Calculated properties

Calculations on the recoil ejection of Cu from the surface of O/Cu(111) at a coverage of 9.1 atoms/nm² (0 K, 0.66 nm² cell, one trajectory: Cu kicked outward along the normal with 7.825 eV, 6 Cu-Cu and 2 Cu-O bonds to the surface, 0.75 Å below the topmost atom) with r2SCAN molecular dynamics (remark: may be off, as the trajectory didn't conserve energy well) yield a backward pull on the Cu atom 10.52 fs into the trajectory of 2.55 eV/Å, a backward pull on the Cu atom 22.64 fs into the trajectory of 2.15 eV/Å, a backward pull on the Cu atom 36.05 fs into the trajectory of 2.37 eV/Å, a backward pull on the Cu atom 48.67 fs into the trajectory of 2.16 eV/Å, a backward pull on the Cu atom 66.07 fs into the trajectory of 1.84 eV/Å and a backward pull on the Cu atom 87.07 fs into the trajectory of 0.98 eV/Å.